Computed values

* Y3TaPt12 (P4/mmm): DFT (r2SCAN) ε_2 at 0.5 eV excluding the intraband (Drude) term 16, ε_2 at 0.75 eV excluding the intraband (Drude) term 14, ε_2 at 1 eV excluding the intraband (Drude) term 17, ε_2 at 1.25 eV excluding the intraband (Drude) term 26, ε_2 at 1.5 eV excluding the intraband (Drude) term 22, ε_2 at 2 eV excluding the intraband (Drude) term 32
* YMgPt2Ga4 (Amm2): DFT (r2SCAN) yttrium 4d occupation number per atom 2.1, yttrium 4d band centre (filled states only, Fermi level at zero) -3.01 eV, platinum 5d occupation number per atom 9.0, platinum 5d band centre (filled states only, Fermi level at zero) -3.92 eV, gallium 4s occupation number per atom 1.1, gallium 4s band centre (filled states only, Fermi level at zero) -6.83 eV
* H2SeO4 (P212121): r2SCAN + SOC VB spin splitting 2 meV, conduction-band spin splitting 0.00 meV
* CsBiCuTe3 (P21/m): r2SCAN+rVV10 average Bader charge of Cs 0.77 e, average Bader charge of Bi 0.85 e, average Bader charge of Cu 0.24 e, average Bader charge of Te -0.62 e
* Pb2ZrTiO6 (P4mm): DFT (r2SCAN) band-gap shift per unit pressure -10.4 meV/GPa, calculated volumetric deformation potential of the energy gap 0.95 eV, calculated logarithmic volume derivative of the minimum direct bandgap 6.38 eV, bulk modulus B 90.7 GPa; vs expt.: PbZr0.5Ti0.5O3 (alloy): bulk modulus = 76 GPa (ceramic, sample possibly porous)
* YMg15 (P-6m2): DFT (r2SCAN) volume 23.5 Å3/atom
* SnVF5 (Immm): r2SCAN+U electron density-of-states effective mass 19 m_0, N_C (300 K) 2.1e+21 per cm³, CB1–CB2 separation within the CBM spin channel 1.03 eV, valence-band density-of-states effective mass 30 m_0, hole effective density of states (Nv) at room temperature 4.2e+21 per cm³, energy offset ΔE to the next same-spin valence band 0.05 eV
* ThBrF3 (Pnma): DFT (r2SCAN) heat of formation -3.83 eV atom⁻¹